{"formula": "orthorhombic GeO8Si2Sn", "sg": "Cmm2", "case": "neutral vacancy on the O sublattice (next to 1 Ge and 2 Si), relative to the pure elements, supercell of 24 atoms", "xc": "GGA-PBE", "defect formation energy [eV]": 4.17}
{"formula": "alpha-cristobalite-like carbon dioxide", "sg": "P41212", "case": "(001) slab, d_slab = 4.2 Å", "xc": "GGA-PBEsol", "electron affinity [eV]": 3.81}
{"formula": "rhombohedral H2KRb", "sg": "R-3m", "xc": "GGA-PBE", "remark": "doubtful", "mean electron mass [m_e]": 0.50}
{"formula": "tetragonal COZr2", "sg": "P4/mmm", "case": "(110) slab, d_slab = 6.9 Å", "xc": "SevenNet-l3i5 (machine-learned potential)", "surface energy [J/m2]": 1.20}
{"formula": "trigonal CSi3", "sg": "P3m1", "case": "neutral vacancy on the Si sublattice (site 1 of 9), periodic cell with 36 atoms", "xc": "GGA-PBEsol", "density of states within about 0.4 eV of the Fermi level [states/eV per atom]": 0.248}
{"formula": "cubic STO", "sg": "Pm-3m", "case": "neutral vacancy on the Sr sublattice, periodic cell with 35 atoms", "xc": "r²SCAN", "mean outward shift of the defect site's first shell of neighbours [Å]": 0.076, "largest shift of a host atom [Å]": 0.089}
{"formula": "HfZrC", "sg": "Pmn21", "case": "(100) surface, 6.6 Å film", "xc": "DFT-LDA", "density of states within about 0.2 eV of the Fermi level [states/eV per atom]": 0.711}
{"formula": "YbMg2Bi2", "sg": "P-3m1", "case": "neutral O interstitial, under -1.2% of biaxial strain in the (0001) plane, 30-atom cell, from the pure elements", "xc": "r²SCAN+rVV10", "remark": "doubtful: it includes the strain energy of another functional's geometry", "defect formation energy [eV]": -3.08}
{"formula": "hexagonal C3NbTa2", "sg": "P-6m2", "case": "neutral vacancy on the Nb sublattice, relative to the pure elements, supercell of 36 atoms", "xc": "PET-OMAD-S (machine-learned potential)", "defect formation energy [eV]": 5.15}
{"formula": "rhombohedral Be3CdS3Se", "sg": "R3m", "case": "(11-20) slab, d_slab = 7.2 Å", "xc": "HSE03", "electron affinity [eV]": 3.06}
{"formula": "monoclinic GaAlO3", "sg": "C2/m", "case": "(100) surface, 5.8 Å film", "xc": "HSE06@PBE", "electron affinity [eV]": 3.02}
{"formula": "trigonal SeTeZn2", "sg": "P3m1", "case": "(11-20) slab, d_slab = 4.1 Å", "observed": "bulk ZnSe0.5Te0.5 (alloy, F-43m): band gap 2.12 eV", "xc": "HSE06@PBE", "theoretical band gap [eV]": 3.69}
{"formula": "CsCl-type CsBr", "sg": "Pm-3m", "observed": "static permittivity 6.38 (CsCl structure, 298 K, at 1.6 kHz)", "xc": "GGA-PBEsol", "static permittivity": 7.9}
{"formula": "monoclinic C6HfTa2W3", "sg": "Pm", "xc": "GGA-PBEsol", "volume [Å³/atom]": 10.8}
{"formula": "monoclinic BiSb3Te6", "sg": "Pm", "case": "ultrathin sheet, 2-layer", "xc": "DFT-LDA", "electron affinity [eV]": 4.58}
{"formula": "hexagonal CaHgP", "sg": "P-62m", "xc": "GGA-PBEsol", "volume [Å³/atom]": 21.9}